the gas-phase silylation MoO2I2 + SiH2Cl2 → MoO2(SiHCl2)I + HI was studied in ωB97X-D3(BJ), where its activation entropy at 298 K and 1 bar (from separated reactants, singlet path) equals -163.9 J/(mol K) and its zero-point contribution to the activation enthalpy (from separated reactants, singlet path) equals -6.5 kJ/mol.
Within PBEsol on r²SCAN+rVV10 geometries, free-standing TiO₂(001) (α-PbO₂-type parent phase, Pbcn, No. 60, thickness of 2 cation layers) (indexed with a = 4.5 Å, b = 5.5 Å, c = 4.9 Å, no adsorbates) (remark: not checked against measurements; the film left that phase as it relaxed, and what it became depends on the search) is found to have an excess energy per surface area (mean of both faces, relative to the crystal) of 0.813 J/m².
a vacancy of Mo beside O on Se's site in free-standing monolayer 2H-MoSe2 was studied in rev-vdW-DF2 (remark: such values missed their lab check), where its transition level above valence band (+1/0) equals 0.01 eV, its transition level below conduction band (+1/0) equals 1.49 eV, its transition level relative to the vacuum level (+1/0) equals -5.53 eV, its transition level above valence band (0/-1) equals 0.78 eV, its transition level below conduction band (0/-1) equals 0.71 eV and its transition level relative to the vacuum level (0/-1) equals -4.75 eV.
MoCl₄* + Si* → MoCl₃* + SiCl* on Si-terminated tetragonal MoSi₂(112) with a Si precoverage of 16.9 per nm² (in-plane cell area 1.24 nm²) was studied in r²SCAN+rVV10//rev-vdW-DF2 (remark: the same calculation in rev-vdW-DF2 missed its lab check on clean surfaces' barriers; the layer has a lower arrangement that the search missed; the surface itself rearranges; the layer rearranges into a lower form than its reference; the clean surface's value is doubtful), where its energy of the transition state less that on the clean surface, both relative to the gas equals -0.57 eV.
Within transition-state theory on rev-vdW-DF2//r²SCAN+rVV10, the etch step (*Si)3Si• + PF5(g) → (*Si)3SiF + PF4(g) (the dangling bond taking F from PF5) on Si(111):F with one F per top Si (surface area of 1.15 nm² per cell) (remark: r2SCAN+rVV10 missed its lab check on barriers; semilocal DFT tends to lower or remove radicals' barriers) is found to have a log10 of the rate constant of crossing the barrier in s⁻¹ (from the adsorbed state, 25 °C) of 0.0 and a log10 of the rate constant of crossing the barrier in s⁻¹ (from the adsorbed state, 250 °C) of 5.1.
La on Zr's site next to La on Zr's site in ZrSiO4 (space group I41/amd) (charge -1, spin 1/2, about Cs symmetry, nucleus: Si with 4 O at 1.60 to 1.62 Å, 1.62 Å from the atom with the most spin) was studied in DD-PBE0 on HSE06 geometries (remark: the isotropic part lacks core polarization), where its isotropic ²⁹Si hyperfine coupling a equals 25.3 MHz and its axial ²⁹Si hyperfine coupling b (A∥ = a + 2b) equals -0.58 MHz.
an intermediate of the gas-phase ligand exchange ScCp2Cl + Al(CH3)3 → Sc(CH3)CpCl + Al(CH3)2Cp (singlet, with both the old and the new bonds) was studied in ωB97X-D3(BJ), where its entropy at 298 K and 1 bar relative to the separated reactants equals -211.0 J/(mol K), its Sc-Al distance (additional bond between the two reactants) equals 3.00 Å, its Sc-Al Mayer bond order (additional bond between the two reactants) equals 0.13 and its total Hirshfeld charge on the first reactant's atoms equals 0.04 e.
the reaction Ta(cyclo[CCHCHCHCH])(CO)4* → Ta(CO)4* + cyclo[CCHCHCHCH]* on N-terminated ε-TaN(10-11) was studied in RPBE//rev-vdW-DF2 (remark: this method puts whole depositions too far uphill; an adsorbate's ring lies on the surface, and has nearly left its metal), where its reaction energy (each species adsorbed separately) equals -1.53 eV.
Within rev-vdW-DF2, NH₂ adsorbed on F-precovered Mo(321) with 10.8 F atoms per nm² (in-plane cell area 1.11 nm²) is found to have a net Bader charge on the adsorbate of -0.36 e, a work function change on adsorption of -0.29 eV and a highest harmonic wavenumber of the adsorbate of 3432 cm-1.
O2 adsorbed on GaAs(100)-(2×2), ending in As-S pairs (coverage 0.78 per nm², reacted: split into 2 × O (on As and Ga), 1 O-O bond opened) was studied in RPBE-D3//r²SCAN+rVV10 (remark: not checked against measurements; other products may be lower), where its reactive adsorption energy from the gas (negative if exothermic) equals -3.01 eV.
Within rev-vdW-DF2, N substituted for one Ti atom 2.2 Å below the TiN(100) surface (N displaced from the lattice site after relaxation) is found to have a distance from N to the nearest Ti of 2.06 Å.
Within B3LYP-D4/C-PCM, the second intermediate in the aqueous cleavage of the Hf-O bond of Hf(OH)3-OTi(OH)3 (a cluster model of doped or mixed HfO2) by HF (3 further explicit waters, etchant at 1 mol/L, a path on which the metal first binds the new group; at this point: with the bond whole and a new group other than water on the metal) is found to have an angle between the new bond and the bond to the leaving group of 92 degrees.
Within HISS, Si on Hf's site next to Si on Hf's site in monoclinic HfO2 (space group P21/c) (net spin 0 μB at charge 0 and 1 μB at charge -1) (remark: one charge is never the lowest (negative U); from an extrapolated curve; such values missed their lab check) is found to have a relaxation energy (charge -1, from the geometry of charge 0) of 3.12 eV.
The reaction Si-O + H2 → Si-H + H-O of one molecule with one Si-O bond in SiO₂ glass of ordinary density modelled by the bond-switching method (one bond selected for low E_product, r = 1.64 Å, θ(Si–O–Si) = 143°, nearest neighbors of attacked Si: 4 O, of leaving O: 2 Si) was studied in PBE0-D3(BJ) on r²SCAN+rVV10 geometries (remark: barely checked against measurements; the glass is a bond-switching model; probably about 0.2 eV too low, to judge by coupled cluster on molecules), where its transition-state energy (relative to the free gas and the empty glass) equals 2.03 eV and its activation barrier (from the molecule's lowest state beside the bond) equals 2.17 eV.
An O atom (bonded to 4 In; 3.44 Å from the defect) at interstitial H (charge +1; as a hydroxyl; nearest metals Zn at 2.5 Å, In at 2.6 Å, In at 2.7 Å, In at 2.9 Å and In at 3.1 Å) in amorphous In-Zn oxide (In:Zn = 5:1) was studied in LAK on r²SCAN geometries (remark: such values missed their lab check; a learned potential made the glass), where its quadrupole coupling C_Q of ¹⁷O equals -2.12 MHz.
Within LDA, Pca2₁ HfO₂ with 6.25% In on cation sites, compensated by vacancies on 1.56% of O sites (Hf₃₀In₂O₆₃ SQS supercell, one configuration, matched to the polar phase's (001) plane at -2% biaxial strain, own lowest-energy orientation) (remark: not checked against measurements) is found to have a calculated band gap (counting any defect levels) of 3.5 eV.